crystal & space group & theory & result & expt. \\
\hline
NpIn$_{3}$Cl$_{7}$ & Cm & r²SCAN+U & net spin moment 0.3 μ_B/atom & - \\
KRbSe$_{5}$ & Cm & r²SCAN+rVV10 shifted to the HSE06 gap & refractive index nearly perpendicular to (100) at a wavelength of 589 nm 3.14; n$_{b}$(589 nm) 4.28; n (λ = 589 nm, E at 3° to c) 4.25 & - \\
InCu$_{2}$Sr$_{6}$ & Immm & r2SCAN & g(E$_{F}$) 0.75 per eV per atom & - \\
RhTa$_{2}$Ti$_{5}$ & Fmm2 & r2SCAN & cell volume per atom 17 Å3/atom & - \\
CaPO$_{3}$ & P2$_{1}$/c & r2SCAN & P 3p orbital occupancy per atom 1.5; phosphorus 3p band centre (filled states only, valence band top at zero) -5.14 eV; O 2p orbital occupancy per atom 5.1; oxygen 2p band centre (filled states only, valence band top at zero) -2.75 eV & - \\
chromium diboride & P6$_{3}$/mmc & r2SCAN & average net Bader charge per Cr atom 0.99 e; average net Bader charge per B atom -0.50 e & - \\
AlIn$_{2}$Ir$_{2}$NiTi$_{3}$ & Amm2 & r2SCAN & L* 78; a* (CIELAB colour) 3; CIELAB b* (+ yellow, − blue) 0.00; C* value in CIELAB color space 3 & - \\
51R-silicon carbide & - & r2SCAN & electron effective mass in the ab plane 0.36 m₀; c-axis electron effective mass 5.6 m₀ & SiC (4H, P63mc): electron mass 0.42 m_e (in the basal plane, 300 K, average perpendicular to c); SiC (6H, P63mc): electron mass 2 m_e (along c, 300 K) \\
In$_{2}$Au$_{2}$AgMg$_{5}$ & P4/mbm & r2SCAN & cell volume per atom 21 Å3/atom & - \\
NpKRbBr$_{6}$ & P-31c & r²SCAN+rVV10 & hole effective mass along the c axis 4.1 m₀ & - \\
Ru$_{2}$NiTi$_{3}$ & P4/mmm & r2SCAN & average net Bader charge per Ti atom 1.40 e; average net Bader charge per Ni atom -1.22 e; average net Bader charge per Ru atom -1.49 e & - \\
Ga$_{2}$In$_{6}$Sr & P4/mmm & r2SCAN & Im ε$_{inter}$ at ħω = 0.5 eV 155; Im ε$_{inter}$ at ħω = 0.75 eV 82; Im ε$_{inter}$ at ħω = 1 eV 60; Im ε$_{inter}$ at ħω = 1.25 eV 53; Im ε$_{inter}$ at ħω = 1.5 eV 47; Im ε$_{inter}$ at ħω = 2 eV 24 & - \\